Computed values

compound & space group & system & functional & remark & result \\
\hline
hydroxylated (-111) surface of monoclinic HfO$_2$ with 2.3 terminal OH/nm² and 2.3 bridging OH/nm² & - & band of the bend of OH bonded to Hf (one mode per cell) at the reacting site before the step O-H* + Si2Cl6 → O-Si(SiCl3)Cl2* + HCl (SiCl3 = trichlorosilyl), 1.3 nm² surface cell & r²SCAN+rVV10 & such values missed their lab check in r2SCAN+rVV10 & harmonic wavenumber 693 cm-1 \\
reaction Ni(acac)2* → Ni(CH3C(O)CHC(CH2)O)(acac)* + H* on Ni/Si-terminated NiSi(111) precovered with 1.3 acac per nm² & - & 1.54 nm² cell, acac: acetylacetonate & rev-vdW-DF2 & this method missed its lab check on clean surfaces' barriers & activation barrier from the adsorbed reactant 1.16 eV; energy of the transition state relative to the gas-phase reactant -0.60 eV \\
a-In$_2$O$_3$ & - & In atom (with a share of the trapped electrons; neighbours O at 2.08, 2.22 and 2.26 Å; nearest metal In at 2.93 Å; 3.18 Å from the defect) at interstitial H (charge -1; as a hydroxyl; nearest metals In at 2.4 Å, In at 2.6 Å, In at 2.6 Å, In at 2.9 Å and In at 2.9 Å) & HSE06 ΔSCF on r²SCAN geometries & not checked against measurements; a learned potential made the glass; it may ionize in a larger cell; metals trap two of the electrons, and in HSE06 such forms are almost never as stable as charge +1; includes a lasting rearrangement of the glass; without the cell's charged background, about 0.2 eV higher per unit of positive charge & core-level In 3d binding-energy shift (relative to its element's mean in the defect-free film) -0.32 eV \\
aqueous oxidation of the Si-H bond of Si(OH)-H on an edge of a ten-atom cage cut from silicon and capped with H, as on a (100) face (a cluster model of silicon) by peracetic acid with HF & - & 3 extra waters included explicitly, relative to the preassociated etchant at 1 M, multistep oxidation path & LC-ωPBE-D3(BJ)/SMD//B3LYP-D4 & this method missed its lab check; the change with temperature is unreliable & log10 of the Eyring rate per bond in s⁻¹ (80 °C, 1 mol/L of preassociated etchant) -5.6 \\
bare Ta(110) & - & reaction Si2H6 → SiH3* + SiH3* (dissociative adsorption), 1.23 nm² cell & rev-vdW-DF2//r²SCAN+rVV10 & not checked against measurements & reaction energy (from the separated reactants to the product, at the best site found) -3.82 eV \\
niobium disilicide (NbSi$_2$) & P6$_2$22, hexagonal & substitutional Y impurity at the Nb site & DFT-r2SCAN & not checked against measurements & solution energy (against bulk Y and bulk Nb) 1.90 eV \\
ruthenium monosilicide (RuSi) & Pm-3m, cubic & under (110)[1-10] shear, all other stress components relaxed & RPBE & - & true shear stress (at 1.4% shear strain) 2.46 GPa; true shear stress (at 3.5% shear strain) 6.13 GPa; true shear stress (at 7% shear strain) 12.1 GPa; true shear stress (at 10.5% shear strain) 16.7 GPa \\
GaAlAs2 (P-4m2) with Si on 3.12% of the Ga sites (3.4×10²⁰ cm⁻³) & - & ordered alloy, periodic array of neutral dopants, at the undoped r2SCAN lattice, no spin-orbit coupling & LAK on r²SCAN geometries & the same calculation in HSE06 missed its lab check & computed change in the band gap on doping (between the host-like band edges) -0.052 eV \\
wurtzite gallium nitride & - & substitutional P impurity at the N site complexed with a vacant N site, charge -1, Cs symmetry, local vibrational mode: the highest of 3, mainly a stretch of Ga-P, in a phonon gap & DFT-r2SCAN & - & share of the mode's kinetic energy (on the defect's P) 0.73; share of the mode's kinetic energy (on a Ga 2.22 Å from the defect's P) 0.18; share of the mode's kinetic energy (on a Ga 2.29 Å from the defect's P) 0.02; angle of the motion from the c axis (for the defect's P) 59 degrees \\
amorphous 3:1:1 indium-gallium-zinc oxide & - & 13 O atoms (those within 4 Å of the defect) at an O vacancy holding one H (charge +1; as H on metal; the missing O was bonded to 2 In and 1 Ga; nearest metals Ga at 1.8 Å, In at 2.1 Å, In at 2.6 Å, In at 3.2 Å and In at 3.7 Å) & DFT-r2SCAN & not checked against measurements; a learned potential made the glass; without the cell's charged background, about 0.2 eV higher per unit of positive charge & mean initial-state O 1s binding-energy shift (relative to the same atoms without the defect) 0.15 eV \\
TiN(111), with a full layer of O in the places of the next N, and H on one O in three & - & reaction O-H* + Si2Cl6 → O-Si(SiCl3)Cl2* + HCl (first ligand exchange; SiCl3 = trichlorosilyl), 0.93 nm² supercell & r²SCAN+rVV10 & - & zero-point correction to the activation barrier (from the adsorbed state) -0.02 eV; zero-point correction to the transition-state energy (relative to the separated reactants) -0.01 eV; zero-point correction to the adsorption energy before reaction 0.02 eV; zero-point correction to the reaction energy (from the separated reactants to the separated products) -0.12 eV \\
hydroxylated monoclinic ZrO2(-111), with 4.5 bridging OH per nm² & - & N atom (in C2H6NZr; bonded to 2 C and Zr) of the adsorbed product of the step O-H* + (O)2Zr(NMe2)2* → (O)3Zr(NMe2)* + HNMe2 (earlier: Zr(NMe2)4 binds at O-H and loses NMe2 as HNMe2, then the grafted group loses NMe2 as HNMe2 to another O-H), coverage 0.75 per nm² & r²SCAN+rVV10 & the product may have lower forms & shortest bond length N-C 1.44 Å; longest bond length N-C 1.45 Å; bond length N-Zr 2.05 Å; height above the adsorbate-free surface's top heavy atom 2.8 Å \\